## cubic boron monoarsenide (#216), Ru_{B} defect, N_defect = 1e20 cm^-3, charge state +1, free-carrier scattering omitted
PBEsol (partly with r²SCAN force constants) + T-matrix and Boltzmann transport results
remark: the same calculation in r2SCAN missed its lab check on dopants that give free carriers; from a small supercell, whose images affect the defect strongly
mean phonon-defect scattering rate (1.5 THz): 0.82 ns⁻¹
mean phonon-defect scattering rate (2 THz): 4.9 ns⁻¹
mean phonon-defect scattering rate (3 THz): 240 ns⁻¹
mean phonon-defect scattering rate (4 THz): 58 ns⁻¹
mean phonon-defect scattering rate (6 THz): 52 ns⁻¹
mean phonon-defect scattering rate (8 THz): 26 ns⁻¹

## rock-salt magnesium monoxide, Sr_{Mg} defect, with 1 × 10²⁰ cm⁻³ of charge-neutral defects
PBEsol (partly with r²SCAN force constants) + T-matrix and Boltzmann transport results
remark: the same calculation in r2SCAN missed its lab check
mean phonon-defect scattering rate (2 THz): 0.94 ns⁻¹
mean phonon-defect scattering rate (3 THz): 6.3 ns⁻¹
mean phonon-defect scattering rate (4 THz): 53 ns⁻¹
mean phonon-defect scattering rate (6 THz): 130 ns⁻¹
mean phonon-defect scattering rate (8 THz): 93 ns⁻¹
mean phonon-defect scattering rate (12 THz): 190 ns⁻¹